Simulation summary

Task: estimate the DFT (r2SCAN) result for an O atom (bonded to 1 Ga and 2 Zn; 2.77 Å from the defect) at an O vacancy (charge +2; the missing O was bonded to 2 In and 1 Zn; nearest metals In at 2.1 Å, In at 2.4 Å, Zn at 2.7 Å, Ga at 3.1 Å and Zn at 3.4 Å) in a-In–Ga–Zn–O with cation ratio In:Ga:Zn = 2:1:2 (remark: not checked against measurements; a learned potential made the glass; without the cell's charged background, about 0.2 eV higher per unit of positive charge; with the core hole its sign may differ).
Answer: initial-state O 1s binding energy relative to the average for oxygen in the defect-free film -0.03 eV and O 1s binding energy shift in the initial-state approximation, relative to the same atom without the defect 0.37 eV

Task: estimate the DFT (r2SCAN) result for an O atom (neighbours Ga at 1.86 Å (which has 4 O), Ga at 1.90 Å (5 O), Ga at 2.04 Å (5 O); 3.81 Å from the defect) at an O vacancy (charge 0; the missing O was bonded to 3 Ga; nearest metals Ga at 1.4 Å, Ga at 1.6 Å, Ga at 2.3 Å, Zn at 3.2 Å and Ga at 3.3 Å) in a-Ga-Zn-O (cation ratio Ga:Zn = 2:1) (remark: not checked against measurements; a learned potential made the glass; with the core hole its sign may differ).
Answer: initial-state O 1s binding energy relative to the average for oxygen in the defect-free film -0.04 eV and O 1s binding energy shift in the initial-state approximation, relative to the same atom without the defect -0.53 eV

Task: estimate the DFT (r2SCAN) result for an O atom (neighbours Ga at 1.86 Å (which has 4 O), In at 2.04 Å (5 O), In at 2.13 Å (6 O); 3.12 Å from the defect) at an O vacancy holding one H (charge -1; as H on metal; the missing O was bonded to 2 In and 1 Ga; nearest metals In at 1.8 Å, In at 2.2 Å, Ga at 2.9 Å, Ga at 3.2 Å and Ga at 3.2 Å) in amorphous In-Ga oxide (In:Ga = 2:1) (remark: not checked against measurements; a learned potential made the glass; it may ionize in a larger cell; metals trap two of the electrons, and in HSE06 such forms are almost never as stable as charge +1; without the cell's charged background, about 0.2 eV higher per unit of positive charge; with the core hole its sign may differ).
Answer: initial-state O 1s binding energy relative to the average for oxygen in the defect-free film -0.02 eV and O 1s binding energy shift in the initial-state approximation, relative to the same atom without the defect 0.34 eV

Task: estimate the DFT (r2SCAN) result for an O atom (bonded to 2 In, 1 Ga and 1 Zn; 2.93 Å from the defect) at an O vacancy holding two H (charge +2; as one H on metal and a hydroxyl; the missing O was bonded to 2 Ga and 1 Zn; nearest metals Ga at 1.9 Å, Ga at 1.9 Å, Zn at 2.6 Å, In at 3.6 Å and Ga at 3.8 Å) in underdense amorphous InGaZnO4 of density 5.24 g/cm³ (remark: not checked against measurements; a learned potential made the glass; without the cell's charged background, about 0.2 eV higher per unit of positive charge; with the core hole its sign may differ).
Answer: initial-state O 1s binding energy relative to the average for oxygen in the defect-free film 0.38 eV and O 1s binding energy shift in the initial-state approximation, relative to the same atom without the defect -0.21 eV

Q: What does DFT (r2SCAN) give for an O atom (bonded to 4 Zn; 3.42 Å from the defect) at an O vacancy (charge 0; the missing O was bonded to 1 In and 3 Zn; nearest metals Zn at 1.7 Å, Zn at 1.8 Å, Zn at 2.1 Å, In at 2.2 Å and Zn at 2.9 Å) in a-In-Zn-O (cation ratio In:Zn = 1:5) (remark: not checked against measurements; a learned potential made the glass; it may ionize in a larger cell; with the core hole its sign may differ)?
A: The initial-state O 1s binding energy relative to the average for oxygen in the defect-free film is -0.23 eV and the O 1s binding energy shift in the initial-state approximation, relative to the same atom without the defect is -0.02 eV.

Task: estimate the DFT (r2SCAN) result for an O atom (bonded to 2 In and 1 Ga; 2.58 Å from the defect) at interstitial H (charge -1; as H on metal; nearest metals Ga at 1.8 Å, In at 2.1 Å, Zn at 2.6 Å, Zn at 2.7 Å and In at 3.0 Å) in a-In–Ga–Zn–O with cation ratio In:Ga:Zn = 2:1:1 (remark: not checked against measurements; a learned potential made the glass; usually not the lowest form at this charge; without the cell's charged background, about 0.2 eV higher per unit of positive charge; with the core hole its sign may differ).
Answer: initial-state O 1s binding energy relative to the average for oxygen in the defect-free film -0.43 eV and O 1s binding energy shift in the initial-state approximation, relative to the same atom without the defect -0.30 eV

Q: What does DFT (r2SCAN) give for an O atom (bonded to 2 In and 2 Zn; 2.48 Å from the defect) at interstitial H (charge -1; as H on metal; nearest metals Zn at 1.8 Å, In at 1.9 Å, Zn at 2.8 Å, Ga at 3.0 Å and Zn at 3.2 Å) in a-In–Ga–Zn–O with cation ratio In:Ga:Zn = 1:2:1 (remark: not checked against measurements; a learned potential made the glass; usually not the lowest form at this charge; includes a lasting rearrangement of the glass; without the cell's charged background, about 0.2 eV higher per unit of positive charge; with the core hole its sign may differ)?
A: The initial-state O 1s binding energy relative to the average for oxygen in the defect-free film is -0.23 eV and the O 1s binding energy shift in the initial-state approximation, relative to the same atom without the defect is -0.26 eV.

Task: estimate the DFT (r2SCAN) result for an O atom (bonded to 4 In; 3.48 Å from the defect) at interstitial H (charge +1; as a hydroxyl; nearest metals In at 2.5 Å, In at 2.6 Å, In at 2.7 Å, In at 2.7 Å and In at 2.7 Å) in amorphous In2O3 (remark: not checked against measurements; a learned potential made the glass; without the cell's charged background, about 0.2 eV higher per unit of positive charge; with the core hole its sign may differ).
Answer: initial-state O 1s binding energy relative to the average for oxygen in the defect-free film 0.63 eV and O 1s binding energy shift in the initial-state approximation, relative to the same atom without the defect 0.23 eV

Q: What does DFT (r2SCAN) give for an O atom (bonded to 3 In and 1 Ga; 2.35 Å from the defect) at an O vacancy (charge 0; the missing O was bonded to 2 In and 1 Ga; nearest metals In at 1.7 Å, In at 1.8 Å, Ga at 2.2 Å, In at 3.6 Å and Zn at 3.8 Å) in a-In–Ga–Zn–O with cation ratio In:Ga:Zn = 10:1:1 (remark: not checked against measurements; a learned potential made the glass; it may ionize in a larger cell; with the core hole its sign may differ)?
A: The initial-state O 1s binding energy relative to the average for oxygen in the defect-free film is 0.19 eV and the O 1s binding energy shift in the initial-state approximation, relative to the same atom without the defect is 0.46 eV.

Q: What does DFT (r2SCAN) give for an O atom (bonded to 4 Zn; 2.62 Å from the defect) at interstitial H (charge -1; as H on metal; nearest metals Zn at 1.8 Å, Zn at 1.9 Å, In at 2.1 Å, Zn at 2.9 Å and Zn at 3.0 Å) in a-In-Zn-O (cation ratio In:Zn = 1:3) (remark: not checked against measurements; a learned potential made the glass; usually not the lowest form at this charge; without the cell's charged background, about 0.2 eV higher per unit of positive charge; with the core hole its sign may differ)?
A: The initial-state O 1s binding energy relative to the average for oxygen in the defect-free film is -0.45 eV and the O 1s binding energy shift in the initial-state approximation, relative to the same atom without the defect is -0.38 eV.

Task: estimate the DFT (r2SCAN) result for an O atom (bonded to 4 In; 2.51 Å from the defect) at an O vacancy holding two H (charge 0; as two H on metals; the missing O was bonded to 2 In and 2 Ga; nearest metals Ga at 2.1 Å, In at 2.1 Å, Ga at 2.2 Å, In at 2.5 Å and Ga at 3.3 Å) in a-In-Ga-O (cation ratio In:Ga = 3:1) (remark: not checked against measurements; a learned potential made the glass; with the core hole its sign may differ).
Answer: initial-state O 1s binding energy relative to the average for oxygen in the defect-free film 0.06 eV and O 1s binding energy shift in the initial-state approximation, relative to the same atom without the defect -0.05 eV

Task: estimate the DFT (r2SCAN) result for an O atom (bonded to 3 In and 1 Zn; 2.48 Å from the defect) at interstitial H (charge -1; as H on metal; nearest metals In at 1.9 Å, In at 2.0 Å, In at 2.7 Å, Zn at 2.9 Å and In at 3.2 Å) in a-In–Ga–Zn–O with cation ratio In:Ga:Zn = 3:1:1 (remark: not checked against measurements; a learned potential made the glass; usually not the lowest form at this charge; includes a lasting rearrangement of the glass; without the cell's charged background, about 0.2 eV higher per unit of positive charge; with the core hole its sign may differ).
Answer: initial-state O 1s binding energy relative to the average for oxygen in the defect-free film -0.10 eV and O 1s binding energy shift in the initial-state approximation, relative to the same atom without the defect -0.35 eV

Task: estimate the DFT (r2SCAN) result for an O atom (bonded to 1 Ga and 3 Zn; 3.68 Å from the defect) at an O vacancy holding two H (charge 0; as two H on metals; the missing O was bonded to 1 In, 1 Ga and 2 Zn; nearest metals In at 1.9 Å, Zn at 2.4 Å, Zn at 2.4 Å, Ga at 2.7 Å and Zn at 3.4 Å) in a-In–Ga–Zn–O with cation ratio In:Ga:Zn = 1:1:2 (remark: not checked against measurements; a learned potential made the glass; includes a lasting rearrangement of the glass; with the core hole its sign may differ).
Answer: initial-state O 1s binding energy relative to the average for oxygen in the defect-free film -0.16 eV and O 1s binding energy shift in the initial-state approximation, relative to the same atom without the defect 0.01 eV

Q: What does DFT (r2SCAN) give for an O atom (bonded to 3 In and 1 Zn; 2.56 Å from the defect) at an O vacancy holding one H (charge -1; as H on metal; the missing O was bonded to 3 In and 1 Zn; nearest metals In at 1.9 Å, In at 2.2 Å, In at 2.2 Å, In at 2.4 Å and Zn at 2.9 Å) in a-In–Ga–Zn–O with cation ratio In:Ga:Zn = 4:2:3 (remark: not checked against measurements; a learned potential made the glass; it may ionize in a larger cell; metals trap two of the electrons, and in HSE06 such forms are almost never as stable as charge +1; without the cell's charged background, about 0.2 eV higher per unit of positive charge; with the core hole its sign may differ)?
A: The initial-state O 1s binding energy relative to the average for oxygen in the defect-free film is 0.04 eV and the O 1s binding energy shift in the initial-state approximation, relative to the same atom without the defect is 0.42 eV.

Task: estimate the DFT (r2SCAN) result for an O atom (bonded to 3 In; 3.09 Å from the defect) at interstitial H (charge -1; as a hydroxyl; nearest metals Ga at 2.5 Å, Zn at 2.7 Å, In at 2.7 Å, Zn at 3.1 Å and In at 3.2 Å) in a-In–Ga–Zn–O with cation ratio In:Ga:Zn = 4:1:1 (remark: not checked against measurements; a learned potential made the glass; it may ionize in a larger cell; metals trap two of the electrons, and in HSE06 such forms are almost never as stable as charge +1; without the cell's charged background, about 0.2 eV higher per unit of positive charge; with the core hole its sign may differ).
Answer: initial-state O 1s binding energy relative to the average for oxygen in the defect-free film -0.91 eV and O 1s binding energy shift in the initial-state approximation, relative to the same atom without the defect -0.05 eV

Task: estimate the DFT (r2SCAN) result for an O atom (bonded to 3 Ga; 3.80 Å from the defect) at interstitial H (charge +1; as a hydroxyl; nearest metals Ga at 2.3 Å, Ga at 2.4 Å, Ga at 2.5 Å, Ga at 2.8 Å and Ga at 3.4 Å) in amorphous In-Ga oxide (In:Ga = 1:5) (remark: not checked against measurements; a learned potential made the glass; includes a lasting rearrangement of the glass; without the cell's charged background, about 0.2 eV higher per unit of positive charge; with the core hole its sign may differ).
Answer: initial-state O 1s binding energy relative to the average for oxygen in the defect-free film 0.03 eV and O 1s binding energy shift in the initial-state approximation, relative to the same atom without the defect 0.06 eV

Q: What does DFT (r2SCAN) give for an O atom (bonded to 3 Ga; 3.51 Å from the defect) at interstitial H (charge +1; as a hydroxyl; nearest metals Ga at 2.5 Å, In at 2.7 Å, Ga at 2.8 Å, In at 3.1 Å and Ga at 3.2 Å) in a-In–Ga–Zn–O with cation ratio In:Ga:Zn = 1:4:1 (remark: not checked against measurements; a learned potential made the glass; without the cell's charged background, about 0.2 eV higher per unit of positive charge; with the core hole its sign may differ)?
A: The initial-state O 1s binding energy relative to the average for oxygen in the defect-free film is 1.07 eV and the O 1s binding energy shift in the initial-state approximation, relative to the same atom without the defect is 0.13 eV.

Q: What does DFT (r2SCAN) give for an O atom (bonded to 2 In and 1 Zn; 1.47 Å from the defect) at interstitial H (charge +1; as a hydroxyl; nearest metals Zn at 2.2 Å, Zn at 2.3 Å, In at 2.4 Å, Zn at 2.8 Å and In at 2.9 Å) in a-In-Zn-O (cation ratio In:Zn = 1:1) (remark: not checked against measurements; a learned potential made the glass; without the cell's charged background, about 0.2 eV higher per unit of positive charge; with the core hole its sign may differ)?
A: The initial-state O 1s binding energy relative to the average for oxygen in the defect-free film is -0.24 eV and the O 1s binding energy shift in the initial-state approximation, relative to the same atom without the defect is 0.54 eV.

Q: What does DFT (r2SCAN) give for an O atom (bonded to 1 Ga and 2 Zn; 3.47 Å from the defect) at an O vacancy (charge 0; the missing O was bonded to 2 Ga and 2 Zn; nearest metals Ga at 1.4 Å, Ga at 1.6 Å, Zn at 2.3 Å, Zn at 2.8 Å and Zn at 2.9 Å) in a-Ga-Zn-O (cation ratio Ga:Zn = 1:1) (remark: not checked against measurements; a learned potential made the glass; with the core hole its sign may differ)?
A: The initial-state O 1s binding energy relative to the average for oxygen in the defect-free film is -0.38 eV and the O 1s binding energy shift in the initial-state approximation, relative to the same atom without the defect is 0.04 eV.

Task: estimate the DFT (r2SCAN) result for an O atom (bonded to 2 In and 1 Ga; 3.32 Å from the defect) at interstitial H (charge -1; as H on metal; nearest metals In at 1.8 Å, Ga at 2.7 Å, In at 2.8 Å, Ga at 2.9 Å and Ga at 3.1 Å) in a-In-Ga-O (cation ratio In:Ga = 1:1) (remark: not checked against measurements; a learned potential made the glass; usually not the lowest form at this charge; without the cell's charged background, about 0.2 eV higher per unit of positive charge; with the core hole its sign may differ).
Answer: initial-state O 1s binding energy relative to the average for oxygen in the defect-free film -0.64 eV and O 1s binding energy shift in the initial-state approximation, relative to the same atom without the defect -0.02 eV

Q: What does DFT (r2SCAN) give for an O atom (bonded to 1 In, 2 Ga and 1 Zn; 3.81 Å from the defect) at an O vacancy (charge 0; the missing O was bonded to 3 In and 1 Ga; nearest metals Ga at 1.7 Å, In at 2.2 Å, In at 2.5 Å, In at 2.6 Å and Zn at 3.1 Å) in a-In–Ga–Zn–O with cation ratio In:Ga:Zn = 1:3:2 (remark: not checked against measurements; a learned potential made the glass; with the core hole its sign may differ)?
A: The initial-state O 1s binding energy relative to the average for oxygen in the defect-free film is -0.34 eV and the O 1s binding energy shift in the initial-state approximation, relative to the same atom without the defect is -0.05 eV.

Q: What does DFT (r2SCAN) give for an O atom (bonded to 3 Ga; 2.79 Å from the defect) at interstitial H (charge -1; as a hydroxyl; nearest metals Ga at 2.5 Å, Ga at 2.5 Å, Ga at 2.6 Å, Ga at 2.7 Å and Ga at 2.7 Å) in Ga2O3 with an amorphous structure (remark: not checked against measurements; a learned potential made the glass; metals trap two of the electrons, and in HSE06 such forms are almost never as stable as charge +1; includes a lasting rearrangement of the glass; without the cell's charged background, about 0.2 eV higher per unit of positive charge; with the core hole its sign may differ)?
A: The initial-state O 1s binding energy relative to the average for oxygen in the defect-free film is 0.46 eV and the O 1s binding energy shift in the initial-state approximation, relative to the same atom without the defect is -0.06 eV.

Q: What does DFT (r2SCAN) give for an O atom (bonded to 2 In, 1 Ga and 1 Zn; 3.28 Å from the defect) at an O vacancy (charge 0; the missing O was bonded to 1 In, 1 Ga and 2 Zn; nearest metals Zn at 1.7 Å, In at 1.7 Å, Ga at 2.0 Å, Zn at 2.4 Å and Zn at 3.5 Å) in amorphous In-Ga-Zn oxide (In:Ga:Zn = 2:1:3) (remark: not checked against measurements; a learned potential made the glass; it may ionize in a larger cell; includes a lasting rearrangement of the glass; with the core hole its sign may differ)?
A: The initial-state O 1s binding energy relative to the average for oxygen in the defect-free film is -0.08 eV and the O 1s binding energy shift in the initial-state approximation, relative to the same atom without the defect is -0.23 eV.

Q: What does DFT (r2SCAN) give for an O atom (bonded to 2 In and 1 Ga; 3.87 Å from the defect) at an O vacancy (charge +2; the missing O was bonded to 1 In and 2 Ga; nearest metals In at 1.9 Å, Ga at 2.0 Å, Ga at 2.1 Å, In at 3.3 Å and In at 3.4 Å) in a-In-Ga-O (cation ratio In:Ga = 1:2) (remark: not checked against measurements; a learned potential made the glass; includes a lasting rearrangement of the glass; without the cell's charged background, about 0.2 eV higher per unit of positive charge; with the core hole its sign may differ)?
A: The initial-state O 1s binding energy relative to the average for oxygen in the defect-free film is -0.09 eV and the O 1s binding energy shift in the initial-state approximation, relative to the same atom without the defect is 0.25 eV.

Task: estimate the DFT (r2SCAN) result for an O atom (bonded to 2 In and 1 Ga; 3.20 Å from the defect) at interstitial H (charge -1; as H on metal; nearest metals Ga at 1.8 Å, In at 2.0 Å, Ga at 2.8 Å, Ga at 3.0 Å and Ga at 3.2 Å) in a-In–Ga–Zn–O with cation ratio In:Ga:Zn = 2:3:1 (remark: not checked against measurements; a learned potential made the glass; usually not the lowest form at this charge; without the cell's charged background, about 0.2 eV higher per unit of positive charge; with the core hole its sign may differ).
Answer: initial-state O 1s binding energy relative to the average for oxygen in the defect-free film -0.38 eV and O 1s binding energy shift in the initial-state approximation, relative to the same atom without the defect 0.04 eV

Task: estimate the DFT (r2SCAN) result for an O atom (bonded to 1 Ga and 3 Zn; 3.42 Å from the defect) at an O vacancy holding two H (charge 0; as two H on metals; the missing O was bonded to 1 Ga and 3 Zn; nearest metals Ga at 1.9 Å, Zn at 2.0 Å, Zn at 2.0 Å, Zn at 2.3 Å and Ga at 3.4 Å) in amorphous In-Ga-Zn oxide (In:Ga:Zn = 1:3:6) (remark: not checked against measurements; a learned potential made the glass; with the core hole its sign may differ).
Answer: initial-state O 1s binding energy relative to the average for oxygen in the defect-free film -0.17 eV and O 1s binding energy shift in the initial-state approximation, relative to the same atom without the defect 0.06 eV